Simulation summary

We ran HSE06 on a neutral Mo vacancy in TaMoS3Se (P-3m1) (36-atom cell) and found that its average DOS within approximately ±0.4 eV of the Fermi level is 0.289 states/eV per atom.
When hexagonal Sc2Zn3Al (P63/mmc, no. 194) is calculated with r2SCAN, the average DOS within approximately ±0.4 eV of the Fermi level is 0.698 states/eV per atom.
We ran PBEsol on Ge at the Nb position in trigonal Nb2C (P-3m1, no. 164) (substituted fraction x = 1/18) and found that its average DOS within approximately ±0.4 eV of the Fermi level is 0.449 states/eV per atom.
We ran HSE06 on a neutral Mg-on-Pt antisite (site 5 of 5) in Mg3ScPt12 (P4/mmm) (32-atom cell) and found that its average DOS within approximately ±0.4 eV of the Fermi level is 0.540 states/eV per atom.
When W at the Cr position in tetragonal CrPt2Ni (P4/mmm, no. 123) (dopant: W, 12.5%) is calculated with HISS (remark: doubtful: the cell isn't fully relaxed), the average DOS within approximately ±0.4 eV of the Fermi level is 0.358 states/eV per atom, the spin polarization near the Fermi level is 34.20 %, the total magnetic moment per cell is 32.9 μ_B and the max. atomic spin moment m_s is 3.690 μ_B.
We ran r2SCAN on the neutral Mg vacancy (14-fold site) in monoclinic CaMg8Al4 (C2/m, no. 12) (26-atom host supercell) and found that its average DOS within approximately ±0.4 eV of the Fermi level is 0.382 states/eV per atom.
When Zr at the Ta position in orthorhombic TaMoCo5Pt (Amm2, no. 38) (dopant: Zr, 25%) is calculated with PBEsol, the average DOS within approximately ±0.4 eV of the Fermi level is 0.900 states/eV per atom, the spin polarization near the Fermi level is -8.94 %, the total magnetic moment per cell is 7.572 μ_B and the max. atomic spin moment m_s is 0.540 μ_B.
We ran v2-sregTM on trigonal CoCu (P3m1, no. 156) and found that its average DOS within approximately ±0.4 eV of the Fermi level is 0.649 states/eV per atom, its spin polarization near the Fermi level is -51.10 % and its max. atomic spin moment m_s is 1.731 μ_B.
When Bi at the Ge position in orthorhombic Cu2ZnGeS2Te2 (Fmm2, no. 42) (substituted fraction x = 1/4) is calculated with r2SCAN, the average DOS within approximately ±0.4 eV of the Fermi level is 0.260 states/eV per atom.
We ran LDA on the (1 1 0) surface of orthorhombic Ga (Cmcm, no. 63) (thickness t = 10.5 Å) and found that its average DOS within approximately ±0.4 eV of the Fermi level is 0.402 states/eV per atom.
When Pb substituting for Ge in FeAl6Ge2 (P31m) (1 in 12) is calculated with HISS (remark: doubtful: the cells may differ in a second way, such as a distortion that only some of them made, so their differences needn't come from the stated change), the average DOS within approximately ±0.4 eV of the Fermi level is 0.179 states/eV per atom.
We ran HSE06 on B at the N position in hexagonal ZrMo2N3 (P63/mcm, no. 193) (dopant: B, 5.56%) and found that its average DOS within approximately ±0.4 eV of the Fermi level is 0.338 states/eV per atom.
We ran PBEsol on C at the N position in hexagonal Ti4ZnInN2 (P-6m2, no. 187) (substituted fraction x = 1/8) and found that its average DOS within approximately ±0.4 eV of the Fermi level is 0.468 states/eV per atom.
We ran vdW-DF3-opt2 on hexagonal Ta3InB2 (P63/mmc, no. 194) and found that its average DOS within approximately ±0.4 eV of the Fermi level is 0.296 states/eV per atom.
We ran HISS on Ti2In3 (P4/m) and found that its average DOS within approximately ±0.4 eV of the Fermi level is 0.389 states/eV per atom.
When the neutral P vacancy in tetragonal NiSiP2 (P-4m2, no. 115) (32-atom host supercell) is calculated with PBEsol, the average DOS within approximately ±0.4 eV of the Fermi level is 0.420 states/eV per atom.
We ran GAM on Cu at the Pd position in orthorhombic LaPd2Ge (Pnma, no. 62) (substituted fraction x = 1/16) and found that its average DOS within approximately ±0.4 eV of the Fermi level is 0.511 states/eV per atom.
When Hg at the Al position in tetragonal HfNb2Al2 (P4/mbm, no. 127) (substituted fraction x = 1/12) is calculated with rVV10, the average DOS within approximately ±0.4 eV of the Fermi level is 0.708 states/eV per atom.
When a neutral C vacancy in Ti6CO2 (Pnnm) (36-atom cell) is calculated with PBEsol, the average DOS within approximately ±0.4 eV of the Fermi level is 0.731 states/eV per atom.
We ran r2SCAN on Re at the Pd position (site 2 of 2) in D022 TaPd3 (dopant: Re, 16.7%) and found that its average DOS within approximately ±0.4 eV of the Fermi level is 0.768 states/eV per atom.
We ran HSE06 on Ti at the Ta position (next to 12 Pd) in tetragonal Ta3Pd7Au2 (I4/mmm, no. 139) (substituted fraction x = 1/6) and found that its average DOS within approximately ±0.4 eV of the Fermi level is 0.353 states/eV per atom.
We ran OFR2 on a neutral C-on-Si antisite (site 1 of 3) in Si6C5Ge (P-4m2) (48-atom cell) (remark: doubtful: the cells may differ in a second way, such as a distortion that only some of them made, so their differences needn't come from the stated change) and found that its average DOS within approximately ±0.4 eV of the Fermi level is 0.096 states/eV per atom.
We ran HSE12s on PdPt3Cu4 (Im-3m) (remark: doubtful: the average over energy may be far from the value at the Fermi level itself, and can even change the other way) and found that its average DOS within approximately ±0.4 eV of the Fermi level is 0.574 states/eV per atom.
When orthorhombic Ba2Ag4InSn3 (C222, no. 21) is calculated with LDA, the average DOS within approximately ±0.4 eV of the Fermi level is 0.504 states/eV per atom.
We ran optPBE-vdW on Sn at the As position in tetragonal La5In2As (I4/mcm, no. 140) (substituted fraction x = 1/4) and found that its average DOS within approximately ±0.4 eV of the Fermi level is 1.049 states/eV per atom.
When triclinic Ca2Au8Sn (P-1, no. 2) is calculated with HSE06, the average DOS within approximately ±0.4 eV of the Fermi level is 0.277 states/eV per atom.
When Bi substituting for Si in Ir3Si (I4/mcm) (25% Bi) is calculated with LDA (remark: doubtful: the average over energy may be far from the value at the Fermi level itself, and can even change the other way), the average DOS within approximately ±0.4 eV of the Fermi level is 0.601 states/eV per atom.
When Pt at the Ir position in monoclinic SrLaIr (P21/m, no. 11) (substituted fraction x = 1/8) is calculated with PBEsol, the average DOS within approximately ±0.4 eV of the Fermi level is 0.580 states/eV per atom.
When TiNb4TaC6 (P1) is calculated with r2SCAN, the average DOS within approximately ±0.4 eV of the Fermi level is 0.323 states/eV per atom.
When Pt at the Ti position in cubic Ti3Sn (Pm-3m, no. 221) (substituted fraction x = 1/24) is calculated with HSE06, the average DOS within approximately ±0.4 eV of the Fermi level is 0.881 states/eV per atom.
When monoclinic Rh2In5 (C2/m, no. 12) is calculated with PBEsol, the average DOS within approximately ±0.4 eV of the Fermi level is 0.338 states/eV per atom.
We ran vdW-DF-C09 on tetragonal HfVAl2 (P4/mmm, no. 123) and found that its average DOS within approximately ±0.4 eV of the Fermi level is 0.792 states/eV per atom.